DFT results

When hexagonal Mn<sub>2</sub>Co<sub>3</sub>Si [P6<sub>3</sub>/mmc, hexagonal] is calculated with DFT-r2SCAN, the density is 7.174 g/cm³, the average nearest-neighbor distance ⟨d<sub>NN</sub>⟩ is 2.447 angstrom, the a is 4.705 angstrom, the c-axis length is 7.601 angstrom and the average distance from the Mn site to its 16 nearest neighbors is 2.776 angstrom.
We ran DFT-r2SCAN on rhombohedral Au<sub>2</sub>SnBi [R-3m, rhombohedral] and found that its density is 12.37 g/cm³, its average nearest-neighbor distance ⟨d<sub>NN</sub>⟩ is 2.861 angstrom, its a is 4.112 angstrom, its c-axis length is 19.84 angstrom and its minimum pair distance r<sub>min</sub> around Au sites is 2.827 angstrom.
We ran DFT-PBEsol on Ni2Mn [P-3m1] (remark: not the ground state) and found that its density is 8.766 g/cm³, its average nearest-neighbor distance ⟨d<sub>NN</sub>⟩ is 2.392 angstrom, its a is 3.932 angstrom, its c-axis length is 2.438 angstrom and its average distance from the Ni site to its 8 nearest neighbors is 2.427 angstrom.
When Li2ZnSiS2Te2 [C2] is calculated with DFT-r2SCAN, the density is 3.789 g/cm³, the average nearest-neighbor distance ⟨d<sub>NN</sub>⟩ is 2.339 angstrom, the a is 13.06 angstrom, the b lattice parameter is 5.689 angstrom, the c-axis length is 5.466 angstrom and the lattice angle β of the conventional cell is 113.0 deg.
We ran DFT-PBEsol on tetragonal CaAuCd<sub>3</sub> [I4mm, tetragonal] and found that its density is 8.214 g/cm³, its average nearest-neighbor distance ⟨d<sub>NN</sub>⟩ is 2.841 angstrom, its a is 4.176 angstrom, its c-axis length is 13.31 angstrom and its Cd-site bond distance averaged over the first neighbor shell is 2.906 angstrom.
In experiments on Ba2UCrO6 (Fm-3m), a = 8.297 Å (cubic ordered perovskite). When cubic Ba<sub>2</sub>UCrO<sub>6</sub> [Fm-3m, cubic] is calculated with DFT-PBEsol, the density is 7.845 g/cm³, the average nearest-neighbor distance ⟨d<sub>NN</sub>⟩ is 2.184 angstrom, the a is 8.240 angstrom and the average distance from the Cr site to its 4 nearest neighbors is 1.982 angstrom.
As measured, AgGaSe2 (chalcopyrite, I-42d) has a density of 5.84 g/cm³ (X-ray). We ran DFT-r2SCAN on orthorhombic AgGaSe<sub>2</sub> [Aem2, orthorhombic] and found that its density is 5.547 g/cm³, its average nearest-neighbor distance ⟨d<sub>NN</sub>⟩ is 2.441 angstrom, its a is 8.450 angstrom, its b lattice parameter is 8.310 angstrom and its c-axis length is 11.44 angstrom.
We ran r2SCAN+D3(BJ) on trigonal TiRe<sub>3</sub>S<sub>4</sub>Se<sub>4</sub> [P3m1, trigonal] and found that its density is 7.446 g/cm³, its average nearest-neighbor distance ⟨d<sub>NN</sub>⟩ is 2.433 angstrom, its a is 3.329 angstrom, its c-axis length is 24.41 angstrom and its average distance from the Re site to its 6 nearest neighbors is 2.449 angstrom.
When orthorhombic NbSTe [Imma, orthorhombic] is calculated with DFT-r2SCAN, the density is 6.024 g/cm³, the average nearest-neighbor distance ⟨d<sub>NN</sub>⟩ is 2.552 angstrom, the a is 5.950 angstrom, the b lattice parameter is 8.032 angstrom, the c-axis length is 5.827 angstrom and the average distance from the Nb site to its 2 nearest neighbors is 2.381 angstrom.
We ran DFT-r2SCAN on orthorhombic Tl<sub>2</sub>GeClBr<sub>3</sub> [Immm, orthorhombic] and found that its density is 5.422 g/cm³, its average nearest-neighbor distance ⟨d<sub>NN</sub>⟩ is 2.832 angstrom, its a is 5.152 angstrom, its b lattice parameter is 5.393 angstrom, its c-axis length is 16.68 angstrom and its average distance from the Tl site to its 9 nearest neighbors is 3.594 angstrom.
Measurements on MgSe (halite type, Fm-3m) find a density of 4.27 g/cm³. We ran DFT-r2SCAN on rhombohedral MgSe [R3m, rhombohedral] and found that its density is 3.275 g/cm³, its average nearest-neighbor distance ⟨d<sub>NN</sub>⟩ is 2.571 angstrom, its a is 4.207 angstrom, its c-axis length is 41.00 angstrom and its average distance from the Mg site to its 4 nearest neighbors is 2.572 angstrom.
We ran rev-vdW-DF2 on CeHI2 [P63/mmc] and found that its density is 5.784 g/cm³, its average nearest-neighbor distance ⟨d<sub>NN</sub>⟩ is 2.799 angstrom, its a is 4.123 angstrom, its c-axis length is 15.40 angstrom and its average distance from the Ce site to its 3 nearest neighbors is 2.381 angstrom.